Calculated properties

Within r²SCAN+rVV10, LiIrSn4 [I4/mcm] is found to have a calculated band gap E_g of 0.00 eV. Within DFT (PBEsol), ScMnCo4Al2 [P4/mmm] is found to have a calculated band gap E_g of 0.00 eV. Cd2Hf2(CN2)3N2 [R-3m] was studied in HSE06 hybrid DFT, where its calculated band gap E_g equals 3.74 eV. Within r2SCAN meta-GGA, ScNi [Pm-3m] is found to have a calculated band gap E_g of 0.00 eV. VO (vanadium monoxide) [Pmmn] was studied in HSE06 hybrid DFT, where its calculated band gap E_g equals 3.32 eV. ordered Cs0.875Li0.125Pb [Pa-3] was studied in HSE06 hybrid DFT, where its calculated band gap E_g equals 1.28 eV. Within r²SCAN+rVV10, CdAl30SiSb32 [P-42m] is found to have a calculated band gap E_g of 0.00 eV. CdP2 [Pna21] was studied in HSEsol, where its calculated band gap E_g equals 2.04 eV. Experimentally, CdP2 (phase not stated) has a band gap of 2.02 eV.